Compound, Case, Method, Remark, Result
the second intermediate in the aqueous cleavage of the Zr-O bond of Zr(OH)3-OZr(OH)3 (a cluster model of ZrO2) by HF, "6 further explicit waters, etchant at 1 mol/L, a path on which the metal first binds the new group; at this point: with the bond whole and a new group other than water on the metal", B3LYP-D4/C-PCM, -, "Zr(central)–O(leaving) bond length 2.154 Å; Zr-F bond length (entering group) 2.017 Å; ∠(new bond, bond to LG) 163 deg"
m-HfO2, "La substituting for Hf adjacent to a Li interstitial, charge +1, spin 1/2, about C1 symmetry, nucleus: La with 7 O at 2.23 to 2.47 Å, part of the defect, 4.44 Å from the atom with the most spin", HSE06, the isotropic part lacks core polarization, lanthanum-139 principal hyperfine constant closest to zero 43.1 MHz; intermediate-magnitude principal value of the ¹³⁹La hyperfine tensor 43.5 MHz; principal ¹³⁹La hyperfine coupling of largest magnitude 105 MHz
a-GaZnO (Ga:Zn = 1:5), "H atom (neighbours Zn at 1.64 Å (which has 3 O), Zn at 1.70 Å (3 O); nearest O at 2.56 and 2.58 Å) at interstitial H (charge -1; as H on metal; nearest metals Zn at 1.6 Å, Zn at 1.7 Å, Zn at 2.4 Å, Zn at 2.4 Å and Zn at 3.0 Å)", HSE06 on r2SCAN geometries, "such values missed their lab check, which had only other elements; a learned potential made the glass; usually not the lowest form at this charge", C_Q(²H) -0.050 MHz; asymmetry parameter η of the electric field gradient tensor 0.77
substitutional S on one Al site 2.9 Å below the Al-terminated NiAl(100) surface, -, BEEF-vdW on rescaled rev-vdW-DF2 geometries, "the same calculation in rev-vdW-DF2 missed its lab check on pure metals; run without spin, though it may be magnetic", segregation energy ΔE_seg referenced to a like site 5.7 Å beneath the surface (negative values favour this site) -0.52 eV
"otherwise H-covered Si(001)-2×1, with its top layer of Ge", "reaction Ga(C2H5)2* → GaH(C2H5)* + C2H4(g) (β-hydride elimination; the group's β H atom goes to the Ga atom that bore the alkyl) at the two atoms of one dimer (Ge-Ga(C2H5)2 and Ge-H), 2.36 nm² surface cell", HSE06-D3(BJ)//r2SCAN+rVV10, "its k-points omit Γ, so the gap may be too wide", "post-reaction slab LUMO (vs. vacuum, any volatile product removed) -2.95 eV"
wet-etch step in which HF in water breaks the Si-O bond of the SiO2 cluster model Si(OH)3-OSi(OH)3, "no additional explicit waters, 1 M etchant, associative pathway", ωB97M-V/SMD//B3LYP-D4, this method missed its lab check, "Gibbs free energy of association of the separated reactants into the reactant complex at 25 °C 4.1 kJ mol⁻¹; Gibbs free energy of the first transition state (Si-F bond formation and H transfer) relative to the separated reactants at 25 °C 91.4 kJ mol⁻¹; ΔG_IM relative to the sum of the isolated reactants (adduct intermediate, T = 25 °C) 3.4 kJ mol⁻¹; Gibbs free energy of TS2 (Si–O bond cleavage with H transfer) relative to the separated reactants at 25 °C 93.6 kJ mol⁻¹; ΔG_PC relative to isolated reactants (T = 25 °C) -6.7 kJ mol⁻¹"
gas-phase ion-pair formation e⁻ + AsMe2(OiPr) → AsMe(OiPr)⁺ + CH3⁻ + e⁻, -, r2SCAN-D4//ωB97X-D3(BJ), not checked against measurements, thermochemical reaction threshold ΔE(0 K) 9.73 eV
wurtzite-type ZnO with beryllium substituted on 25% of the cation sites, "(0001) film, ε_xx = ε_yy = +1%, single SQS cell (Zn36Be12O48), lowest unconstrained switching pathway found, 48 f.u. switched", LDA, not checked against measurements, energy barrier for polarization reversal 60.5 meV per formula unit
wet-etch step in which HF in water breaks the Ti-O bond of the TiO2 cluster model Ti(OH)3-OTi(OH)3, "6 additional explicit water molecules, 1 M etchant, pathway in which the metal first binds the incoming group", r2SCAN-D4/SMD//B3LYP-D4, "this method missed its lab check; includes the metal's uptake of water; the metal may hold too few waters; forms with a further bridge, which can be much lower, were left out", "Gibbs free energy of association of the separated reactants into the reactant complex at 25 °C -24.5 kJ mol⁻¹; G_rel of the 1st TS (forming Ti–F bond, 25 °C, zero at separated reactants) 1.7 kJ mol⁻¹; Gibbs free energy of the intermediate (bond intact, new non-water ligand on the metal) relative to the separated reactants at 25 °C -51.9 kJ mol⁻¹; ΔG‡(TS2) with respect to the separated reactants for Ti–O bond scission at 25 °C -5.8 kJ mol⁻¹; ΔG_PC relative to isolated reactants (T = 25 °C) -14.1 kJ mol⁻¹"
reaction ZrCl4* + Al* → ZrCl3* + AlCl* on Al-terminated D023-ZrAl3(110), -, rev-vdW-DF2, this method puts whole depositions too far uphill, "surface reaction energy ΔE, each adsorbate in its own cell 0.82 eV"
vacuum-separated ZrO2 (111) slab containing 6 cation planes and constructed from the non-centrosymmetric orthorhombic structure (space group Pca2_1), "polar axis c, with 1 × (OH⁻ added on the positive face and H⁺ added on the negative face), doped with 2 N for O and 1 O vacancy per 46 Å² cell, dopants in the outermost cation layer at the polarization's positive face", r2SCAN+rVV10, not checked against measurements; includes a lasting rearrangement of the host, dopant solution energy referenced to NH3 (taken up) and H2O (released) 2.151 eV per N
CuAu-I GaAlAs2, "Fe substituting for Al, ordered phase of the alloy", r²SCAN, -, Bader charge on Fe for defect charge state q = 0 0.85 e; Bader charge on Fe for defect charge state q = -1 0.74 e